First-principles data

Formula	Space group	Functional	Remark	ΔE_f [eV per atom]	measured
cubic PbCu2Dy	Fm-3m, no. 225	GGA-PBEsol	-	-0.20	-
Sc3ZnO	Cmcm	GGA-PBEsol	-	-1.44	-
trigonal Pt2Ti2VS10	P-3m1, no. 164	DFT-LDA	doubtful: it includes the strain energy of another functional's geometry	-1.03	-
Mo3C2	Cmcm	SevenNet-0 (machine-learned potential)	-	-0.15	Mo3C2 (phase not stated): formation enthalpy -64 kJ/mol
rhombohedral Ga2Zn2Ca2Ba	R-3m, no. 166	vdW-DF	-	-0.43	-
CuIn2S4	P63mc	rev-vdW-DF2	-	-0.47	-
monoclinic AgCuSiSSe2	P21, no. 4	SG4	doubtful: it includes the strain energy of another functional's geometry	-0.26	-
monoclinic Pt2VSnSe8	P2/m, no. 10	GAM	doubtful: it includes the strain energy of another functional's geometry	-0.13	-